DFT results

| Compound | Space group | Functional | ΔHf [eV per atom] |
|---|---|---|---|
| SrMg2Ag4 | I4/mmm | DFT-PBEsol | -0.2 |
| K2NaInP2 | Ibam | DFT (r2SCAN) | -0.6 |
| Al4As2O9 | Pbam | DFT (r2SCAN) | -2.6 |
| MnSrNaH6 | F-43m | DFT (r2SCAN) | -0.3 |
| Al2ZnSe2S2 | C2 | r2SCAN+rVV10 | -1.1 |
| Sn4TiO10 | P-421m | hybrid DFT (HSE06) | -2.0 |
| Bi2Si2O7 | C2/m | r2SCANh | -2.2 |
| OsTcHf2 | Fm-3m | DFT (r2SCAN) | -0.7 |